Computed values

amorphous 5:1:6 indium-gallium-zinc oxide, Zn atom (bonded to 4 O; 2.54 Å from the defect) at an O vacancy holding two H (charge +2; as one H on metal and a hydroxyl; the missing O was bonded to 2 In and 1 Ga; nearest metals Ga at 1.8 Å, In at 2.3 Å, In at 2.4 Å, Zn at 3.4 Å and Zn at 3.7 Å) by r²SCAN (remark: not checked against measurements; a learned potential made the glass; without the cell's charged background, about 0.2 eV higher per unit of positive charge; with the core hole its sign may differ) → initial-state Zn 1s core-level shift (CLS) from the mean Zn binding energy in the defect-free film 0.04 eV, initial-state ΔBE(Zn 1s) vs. the same atom without the defect -0.08 eV
amorphous In-Ga-Zn oxide (In:Ga:Zn = 10:1:1), Zn atom (bonded to 5 O; 2.71 Å from the defect) at interstitial H (charge +1; as a hydroxyl; nearest metals In at 2.6 Å, In at 2.6 Å, Zn at 2.7 Å, In at 2.8 Å and In at 3.3 Å) by r²SCAN (remark: not checked against measurements; a learned potential made the glass; without the cell's charged background, about 0.2 eV higher per unit of positive charge; with the core hole its sign may differ) → initial-state Zn 1s core-level shift (CLS) from the mean Zn binding energy in the defect-free film -0.18 eV, initial-state ΔBE(Zn 1s) vs. the same atom without the defect 0.18 eV
amorphous In-Zn-O with In:Zn = 1:2, Zn atom (neighbours O at 1.95, 1.95 and 2.01 Å; H at 1.60 Å; nearest metal Zn at 2.67 Å; 1.6 Å from the defect) at an O vacancy holding one H (charge -1; as H on metal; the missing O was bonded to 4 Zn; nearest metals Zn at 1.7 Å, Zn at 1.7 Å, Zn at 1.9 Å, Zn at 2.3 Å and Zn at 3.2 Å) by r²SCAN (remark: not checked against measurements; a learned potential made the glass; it may ionize in a larger cell; metals trap two of the electrons, and in HSE06 such forms are almost never as stable as charge +1; without the cell's charged background, about 0.2 eV higher per unit of positive charge; with the core hole its sign may differ) → initial-state Zn 1s core-level shift (CLS) from the mean Zn binding energy in the defect-free film 0.75 eV, initial-state ΔBE(Zn 1s) vs. the same atom without the defect 0.41 eV
am-InGaZnO4, Zn atom (bonded to 4 O; 3.80 Å from the defect) at an O vacancy with one H 2.2 Å away (charge -1; as H on metal; the missing O was bonded to 1 In, 1 Ga and 1 Zn; the metals nearest to the vacant site are In at 1.6 Å, Ga at 1.7 Å, Zn at 2.5 Å, Zn at 2.7 Å and Ga at 3.7 Å) by r²SCAN (remark: not checked against measurements; a learned potential made the glass; metals trap two of the electrons, and in HSE06 such forms are almost never as stable as charge +1; without the cell's charged background, about 0.2 eV higher per unit of positive charge; with the core hole its sign may differ) → initial-state Zn 1s core-level shift (CLS) from the mean Zn binding energy in the defect-free film 0.07 eV, initial-state ΔBE(Zn 1s) vs. the same atom without the defect 0.06 eV
amorphous In-Zn-O with In:Zn = 1:3, Zn atom (bonded to 4 O; 3.71 Å from the defect) at an O vacancy with one H 3.2 Å away (charge -1; as H on metal; the missing O was bonded to 4 Zn; the metals nearest to the vacant site are Zn at 1.5 Å, Zn at 1.6 Å, Zn at 2.0 Å, Zn at 2.7 Å and Zn at 3.2 Å) by r²SCAN (remark: not checked against measurements; a learned potential made the glass; it may ionize in a larger cell; metals trap two of the electrons, and in HSE06 such forms are almost never as stable as charge +1; without the cell's charged background, about 0.2 eV higher per unit of positive charge; with the core hole its sign may differ) → initial-state Zn 1s core-level shift (CLS) from the mean Zn binding energy in the defect-free film -0.34 eV, initial-state ΔBE(Zn 1s) vs. the same atom without the defect -0.04 eV
amorphous Ga-Zn-O with Ga:Zn = 2:1, Zn atom (bonded to 4 O; 2.47 Å from the defect) at an O vacancy holding one H (charge -1; as H on metal; the missing O was bonded to 3 Ga; nearest metals Ga at 1.7 Å, Ga at 1.8 Å, Ga at 2.2 Å, Zn at 2.9 Å and Ga at 3.1 Å) by r²SCAN (remark: not checked against measurements; a learned potential made the glass; metals trap two of the electrons; without the cell's charged background, about 0.2 eV higher per unit of positive charge; with the core hole its sign may differ) → initial-state Zn 1s core-level shift (CLS) from the mean Zn binding energy in the defect-free film -0.14 eV, initial-state ΔBE(Zn 1s) vs. the same atom without the defect -0.19 eV
amorphous Ga-Zn-O with Ga:Zn = 1:1, Zn atom (bonded to 4 O; 3.36 Å from the defect) at an O vacancy holding one H (charge -1; as H on metal; the missing O was bonded to 2 Ga and 1 Zn; nearest metals Zn at 1.7 Å, Ga at 1.7 Å, Ga at 2.1 Å, Zn at 3.4 Å and Ga at 3.5 Å) by r²SCAN (remark: not checked against measurements; a learned potential made the glass; metals trap two of the electrons; without the cell's charged background, about 0.2 eV higher per unit of positive charge; with the core hole its sign may differ) → initial-state Zn 1s core-level shift (CLS) from the mean Zn binding energy in the defect-free film -0.39 eV, initial-state ΔBE(Zn 1s) vs. the same atom without the defect -0.02 eV
amorphous In-Zn-O with In:Zn = 2:1, Zn atom (bonded to 4 O; 3.23 Å from the defect) at an O vacancy holding one H (charge +1; as H on metal; the missing O was bonded to 3 In and 1 Zn; nearest metals In at 2.1 Å, Zn at 2.4 Å, In at 2.6 Å, In at 2.7 Å and In at 3.0 Å) by r²SCAN (remark: not checked against measurements; a learned potential made the glass; includes a lasting rearrangement of the glass; without the cell's charged background, about 0.2 eV higher per unit of positive charge; with the core hole its sign may differ) → initial-state Zn 1s core-level shift (CLS) from the mean Zn binding energy in the defect-free film 0.28 eV, initial-state ΔBE(Zn 1s) vs. the same atom without the defect 0.20 eV
amorphous 1:1:4 indium-gallium-zinc oxide, Zn atom (bonded to 4 O; 2.11 Å from the defect) at an O vacancy (charge +2; the missing O was bonded to 1 In, 1 Ga and 2 Zn; nearest metals Zn at 2.1 Å, Zn at 2.3 Å, Ga at 2.3 Å, In at 2.6 Å and Ga at 2.9 Å) by r²SCAN (remark: not checked against measurements; a learned potential made the glass; without the cell's charged background, about 0.2 eV higher per unit of positive charge; with the core hole its sign may differ) → initial-state Zn 1s core-level shift (CLS) from the mean Zn binding energy in the defect-free film 0.92 eV, initial-state ΔBE(Zn 1s) vs. the same atom without the defect 0.49 eV
amorphous Ga-Zn oxide (Ga:Zn = 1:2), Zn atom (bonded to 4 O; 3.20 Å from the defect) at an O vacancy holding one H (charge +1; as H on metal; the missing O was bonded to 2 Ga and 1 Zn; nearest metals Ga at 2.1 Å, Zn at 2.3 Å, Ga at 2.4 Å, Ga at 3.0 Å and Zn at 3.2 Å) by r²SCAN (remark: not checked against measurements; a learned potential made the glass; includes a lasting rearrangement of the glass; without the cell's charged background, about 0.2 eV higher per unit of positive charge; with the core hole its sign may differ) → initial-state Zn 1s core-level shift (CLS) from the mean Zn binding energy in the defect-free film -0.49 eV, initial-state ΔBE(Zn 1s) vs. the same atom without the defect -0.43 eV
amorphous 5:1:3 indium-gallium-zinc oxide, Zn atom (bonded to 4 O; 3.15 Å from the defect) at an O vacancy holding one H (charge -1; as H on metal; the missing O was bonded to 4 In; nearest metals In at 1.7 Å, In at 1.8 Å, In at 2.2 Å, In at 2.4 Å and Zn at 3.2 Å) by r²SCAN (remark: not checked against measurements; a learned potential made the glass; it may ionize in a larger cell; metals trap two of the electrons, and in HSE06 such forms are almost never as stable as charge +1; without the cell's charged background, about 0.2 eV higher per unit of positive charge; with the core hole its sign may differ) → initial-state Zn 1s core-level shift (CLS) from the mean Zn binding energy in the defect-free film -0.13 eV, initial-state ΔBE(Zn 1s) vs. the same atom without the defect 0.00 eV
amorphous Ga-Zn-O with Ga:Zn = 1:5, Zn atom (bonded to 4 O; 3.97 Å from the defect) at an O vacancy holding one H (charge -1; as H on metal; the missing O was bonded to 2 Ga and 1 Zn; nearest metals Ga at 1.4 Å, Ga at 1.6 Å, Zn at 1.7 Å, Zn at 3.2 Å and Zn at 3.3 Å) by r²SCAN (remark: not checked against measurements; a learned potential made the glass; it may ionize in a larger cell; metals trap two of the electrons, and in HSE06 such forms are almost never as stable as charge +1; without the cell's charged background, about 0.2 eV higher per unit of positive charge; with the core hole its sign may differ) → initial-state Zn 1s core-level shift (CLS) from the mean Zn binding energy in the defect-free film -0.34 eV, initial-state ΔBE(Zn 1s) vs. the same atom without the defect -0.05 eV
amorphous 2:1:3 indium-gallium-zinc oxide, Zn atom (bonded to 4 O; 3.85 Å from the defect) at an O vacancy holding two H (charge 0; as two H on metals; the missing O was bonded to 4 In; nearest metals In at 2.2 Å, In at 2.3 Å, In at 2.4 Å, In at 2.8 Å and Zn at 3.0 Å) by r²SCAN (remark: not checked against measurements; a learned potential made the glass; with the core hole its sign may differ) → initial-state Zn 1s core-level shift (CLS) from the mean Zn binding energy in the defect-free film -0.51 eV, initial-state ΔBE(Zn 1s) vs. the same atom without the defect 0.07 eV
amorphous In-Zn-O with In:Zn = 1:5, Zn atom (neighbours O at 1.84, 1.86 and 1.93 Å; nearest metal Zn at 2.73 Å; 2.46 Å from the defect) at an O vacancy (charge +2; the missing O was bonded to 1 In and 3 Zn; nearest metals Zn at 2.0 Å, Zn at 2.2 Å, Zn at 2.5 Å, In at 2.6 Å and In at 3.3 Å) by r²SCAN (remark: not checked against measurements; a learned potential made the glass; without the cell's charged background, about 0.2 eV higher per unit of positive charge; with the core hole its sign may differ) → initial-state Zn 1s core-level shift (CLS) from the mean Zn binding energy in the defect-free film 1.12 eV, initial-state ΔBE(Zn 1s) vs. the same atom without the defect 1.29 eV
amorphous In-Ga-Zn oxide (In:Ga:Zn = 1:1:2), Zn atom (bonded to 3 O and 1 H; to 4 O without the defect; 1.66 Å from the defect) at an O vacancy holding one H (charge -1; as H on metal; the missing O was bonded to 1 In, 1 Ga and 2 Zn; nearest metals In at 2.0 Å, Zn at 2.0 Å, Zn at 2.1 Å, Ga at 2.2 Å and Zn at 3.4 Å) by r²SCAN (remark: not checked against measurements; a learned potential made the glass; metals trap two of the electrons, and in HSE06 such forms are almost never as stable as charge +1; without the cell's charged background, about 0.2 eV higher per unit of positive charge; with the core hole its sign may differ) → initial-state Zn 1s core-level shift (CLS) from the mean Zn binding energy in the defect-free film 0.50 eV, initial-state ΔBE(Zn 1s) vs. the same atom without the defect 0.31 eV
amorphous In-Zn oxide (In:Zn = 1:1), Zn atom (with a share of the trapped electrons; neighbours O at 1.89, 2.02 and 2.09 Å; nearest metal In at 2.63 Å; 2.06 Å from the defect) at an O vacancy with one H 2.0 Å away (charge -1; as H on metal; the missing O was bonded to 1 In and 3 Zn; the metals nearest to the vacant site are In at 1.6 Å, Zn at 1.9 Å, Zn at 2.1 Å, Zn at 2.6 Å and Zn at 3.3 Å) by r²SCAN (remark: not checked against measurements; a learned potential made the glass; it may ionize in a larger cell; metals trap two of the electrons, and in HSE06 such forms are almost never as stable as charge +1; without the cell's charged background, about 0.2 eV higher per unit of positive charge; with the core hole its sign may differ) → initial-state Zn 1s core-level shift (CLS) from the mean Zn binding energy in the defect-free film 0.47 eV, initial-state ΔBE(Zn 1s) vs. the same atom without the defect 0.41 eV